Ca₅Ga₂As₆ [Pbam, no. 55] was studied in r2SCAN+rVV10, where its magnetic moment per atom equals 0.00 μB/atom.
Within HSE, spinel Y2CdSe4 [Fd-3m] is found to have a magnetic moment per atom of 0.00 μB/atom.
Fe₃Zn₂ [P-1, no. 2] was studied in r²SCAN, where its magnetic moment per atom equals 1.56 μB/atom.
CaIr₂O₆ [P-31m, no. 162] was studied in HSE (remark: the magnetic order is undecided), where its magnetic moment per atom equals 0.00 μB/atom.
Sb₂Te₂S [R-3m, no. 166] was studied in r2SCAN+D4, where its magnetic moment per atom equals 0.00 μB/atom.
Mg₃₂Nb₁₅AsO₇₂ [P3, no. 143] was studied in r²SCAN, where its magnetic moment per atom equals 0.00 μB/atom.
Within r²SCAN, MgAl₂S₄ (magnesium thioaluminate) [R-3m, no. 166] is found to have a magnetic moment per atom of 0.00 μB/atom.
Within HSE, Sc2SnO5 [C2/c] is found to have a magnetic moment per atom of 0.00 μB/atom.
NaInW₂O₈ (sodium indium tungstate) [P2/c, no. 13] was studied in r²SCAN, where its magnetic moment per atom equals 0.00 μB/atom.
TbB [Cmcm] was studied in r2SCAN+D4 (remark: 4f moments left out), where its magnetic moment per atom equals 0.00 μB/atom.
Within r2SCAN+rVV10, TbNbO₄ (terbium niobate) [P2/c, no. 13] (remark: 4f moments left out) is found to have a magnetic moment per atom of 0.00 μB/atom.
ZrVGe [P4/nmm, no. 129] was studied in r²SCAN, where its magnetic moment per atom equals 0.00 μB/atom.
Bi8BeIr7O32 [P1] was studied in r2SCANh (remark: the magnetic order is undecided), where its magnetic moment per atom equals 0.02 μB/atom.
Within r2SCANh, HgZn₁₁Mo₁₂O₄₈ [C2, no. 5] is found to have a magnetic moment per atom of 0.00 μB/atom.
Within HSE, Bi₈ScIn₃Nb₄O₂₈ [P2/m, no. 10] is found to have a magnetic moment per atom of 0.00 μB/atom.
Within r2SCAN+U, Ca₁₂Fe₃InAl₄Zr₈Si₄O₄₈ [C2, no. 5] (remark: the magnetic order is undecided) is found to have a magnetic moment per atom of 0.06 μB/atom.
Within r²SCAN, CaPd₂Pt₃ [P6/mmm, no. 191] is found to have a magnetic moment per atom of 0.00 μB/atom.
Within r²SCAN, HfTaC₂ [I4₁/amd, no. 141] is found to have a magnetic moment per atom of 0.00 μB/atom.
Within r2SCAN+rVV10, K₁₆Si₈TeSe₇S₁₆ [Cm, no. 8] is found to have a magnetic moment per atom of 0.00 μB/atom.
CsTe₄ [P2₁/c, no. 14] was studied in r2SCAN+rVV10, where its magnetic moment per atom equals 0.00 μB/atom.
Within r2SCAN+rVV10, CaFeC [P4/nmm, no. 129] is found to have a magnetic moment per atom of 0.00 μB/atom.
La₃AgSiS₇ [P6₃, no. 173] was studied in r2SCAN+rVV10, where its magnetic moment per atom equals 0.00 μB/atom.
Ca2IrSn2 [C2/m] was studied in r²SCAN, where its magnetic moment per atom equals 0.00 μB/atom.
Within r²SCAN, NaBiTe₂ [R-3m, no. 166] is found to have a magnetic moment per atom of 0.00 μB/atom.